We ran hybrid DFT (HSE06) on HfW3O8 (P3m1) and found that its theoretical least direct gap is 2.12 eV and its theoretical band gap with spin-orbit coupling is 1.94 eV.